Calculated properties

We ran G0W0@ωB97X-D3(BJ)//ωB97X-D3(BJ) on gaseous SiF2(OH)2 (name: difluorodihydroxysilane) (remark: not checked against measurements) and found that its E<sub>B</sub> of occupied level 9 (numbered from the HOMO, degenerate levels grouped) is 20.8 eV, its E<sub>B</sub> of occupied level 10 (numbered from the HOMO, degenerate levels grouped) is 32.7 eV and its E<sub>B</sub> of occupied level 11 (numbered from the HOMO, degenerate levels grouped) is 37.8 eV.

When a freestanding 0.41 nm (112) film of platinum silicide (Pt<sub>2</sub>Si) [I4/mmm] (2-layer slab) is calculated with DFT (r2SCAN) (remark: not checked against measurements), the energy ΔE above the bulk crystalline phase (T = 0 K) is 0.771 eV/atom and the surface excess energy based on nominal area at 0 K is 1.63 J m-2.

When the CHCCHCHC* → CCHCHCC* + H* step on the (001) face of Al/Cu-terminated η2-CuAl, indexed with b < c < a is calculated with rev-vdW-DF2 (remark: not checked against measurements), the energy change of the surface reaction, each species adsorbed on its own is 0.37 eV.

We ran HSE06 on r2SCAN geometries on a Ga atom (bonded to 4 O; 3.51 Å from the defect) at interstitial H (charge -1; as H on metal; nearest metals Ga at 1.7 Å, Zn at 1.8 Å, Zn at 2.3 Å, Ga at 2.4 Å and Ga at 3.5 Å) in amorphous oxide with a metal composition of In:Ga:Zn = 1:1:2 (remark: such values missed their lab check; a learned potential made the glass; usually not the lowest form at this charge) and found that its ⁷¹Ga quadrupole coupling constant (C_Q) is -12.5 MHz.

We ran DFT (r2SCAN) on an O atom (bonded to 2 In, 1 Ga and 1 Zn; 3.52 Å from the defect) at an O vacancy with one H 2.6 Å away (charge -1; as H on metal; the missing O was bonded to 3 In and 1 Zn; the metals nearest to the vacant site are Ga at 1.7 Å, In at 1.7 Å, In at 2.5 Å, In at 2.9 Å and Zn at 3.2 Å) in amorphous oxide with a metal composition of In:Ga:Zn = 4:1:1 (remark: not checked against measurements; a learned potential made the glass; metals trap two of the electrons, and in HSE06 such forms are almost never as stable as charge +1; without the cell's charged background, about 0.2 eV higher per unit of positive charge; with the core hole its sign may differ) and found that its O 1s binding energy shift without final-state effects, relative to the O average in the defect-free film is -0.08 eV and its initial-state O 1s core-level binding energy shift relative to the same atom in the defect-free structure is 0.18 eV.

When an Y atom occupying a Zr lattice site in hafnium zirconium oxide (HfZrO<sub>4</sub>) [Pc] (total spin moment of 2 μB in the +1 charge state and 1 μB in the 0 charge state) is calculated with DFT (r2SCAN) (remark: the same atoms are lower as another defect; one charge would lose its carrier to a band; the host itself traps this carrier about as well; this method missed its lab check), the donor level (1+/0) above E<sub>v</sub> is -0.14 eV and the donor level (1+/0) below E<sub>c</sub> is 4.61 eV.

When a complex of a F atom occupying an O lattice site and a F atom occupying an O lattice site in o-HfO<sub>2</sub> [Pca2<sub>1</sub>] (charge +1, spin 1/2, on the O site with 3 Hf at a mean 2.10 Å and the O site with 3 Hf at a mean 2.10 Å, about C1 symmetry, nucleus: O with 4 Hf at 2.12 to 2.22 Å, 2.12 Å from the atom with the most spin) is calculated with r2SCAN on HSE06 geometries (remark: this charge is never the stable one; the electron may be partly the host's own), the ¹⁷O quadrupole coupling constant is 0.90 MHz and the net spin within the atom's Voronoi cell is 0.096 electrons.

When substitutional Ti_Zr in the a-ZrO<sub>2</sub>-based stack between TiN(001) electrodes, O excess 5.2 nm⁻² (d = 2.3 Å from the electrode's outermost plane, interface 1, 1 N + 6 O coordination, 8.6×10¹³ cm^-2) is calculated with DFT (r2SCAN) (remark: one site in one model), the Bader charge transfer from defect to electrode, in electrons gained by the electrode is -0.03, the d<sub>min</sub> of the Ti atom (bond to O) is 1.800 Å and the Q<sub>Bader</sub>(Ti) is 2.31 e.

When the reaction Si-H + NH3 → Si-NH2 + H2 of one molecule with one Si-H bond in hydrogenated amorphous silicon (a-Si:H) containing 10% hydrogen (H<sub>12</sub>Si<sub>108</sub> supercell) (scissile Si–H bond of 1.5 Å, picked for low TS energy, attacked Si bound to H at 1.50 Å and Si at 2.32, 2.36, 2.37 Å, leaving H bound to 1 Si) is calculated with transition-state theory on r2SCAN+rVV10 (remark: not checked against measurements; a learned potential made the glass; the highest of 2 saddles; no tunnelling or back reaction), the log10 prefactor (s⁻¹, incl. ZPE term, 25 °C) is 12.6, the lg k at 400 °C (rate constant k in s⁻¹, reactant molecule already beside the bond) is 6.1, the log10 prefactor (s⁻¹, incl. ZPE term, 400 °C) is 12.2, the lg k at 900 °C (rate constant k in s⁻¹, reactant molecule already beside the bond) is 8.5 and the log10 prefactor (s⁻¹, incl. ZPE term, 900 °C) is 12.0.

We ran RPBE on interfacial S in the Mo(110)/Ta-TaN(0001) coincidence interface (Ta-terminated TaN, WC structure type) (1.05 nm² of interface per solute atom, surface cell ratio 15:14, relative rotation 0.4°, residual TaN strain 1.4% / -0.7%) (remark: not checked against measurements; an idealized interface, with no sites tried inside the TaN) and found that its E<sub>seg</sub>,min (from a bulk Mo substitutional site, negative if bound) is -0.62 eV.

We ran HSE06-D3//r2SCAN+rVV10 on WCl<sub>5</sub> adsorbed on fluorinated β-Ga<sub>2</sub>O<sub>3</sub>(010) with 2.9 terminal and 8.7 bridging F per nm² (coverage 0.73 per nm², reacted: split into WCl4 (on F and Ga) and Cl (on Ga), 1 W-Cl bond opened) (remark: not checked against measurements; the surface is metastable, as it has a lower form; other products may be lower) and found that its reactive adsorption energy from the gas (negative if exothermic) is -2.54 eV.

We ran hybrid DFT (HSE06) on V_As near the HfO<sub>2</sub>/GaAs(001) interface (Ga-terminated GaAs) (interface 1, upper (001) surface of GaAs, cation-terminated, adjoining HfO<sub>2</sub>: site 1.8 Å within GaAs, bonded to 4 Ga) (remark: one site in one model) and found that its net spin magnetic moment in charge state -2 is 1 μ_B, its shortest Ga···Ga separation across the vacancy, charge state -2 is 2.58 Å and its largest Hirshfeld atomic magnetic moment, on Ga, in charge state -2 is 0.24 μ_B.